Simulation summary

At the r²SCAN level, Sn₂Si₄GeC [Pm] (4.5 GPa) shows a calculated E_gap of 0.00 eV.
At the r²SCAN level, Fe₂Pt₃Pd₂ [C2/m] shows an atomic volume of 14.5 Å3/atom.
According to PBEsol, MnFe3Co3Pt [P4mm] (-2% biaxial strain in the (001) plane) (remark: not the ground state) has a magnetization M of 1.87 μB per atom.
At the r²SCAN+D3(BJ) level, Sn₂N₂BrI [Pmm2] shows a ΔE_f of -0.26 eV per atom.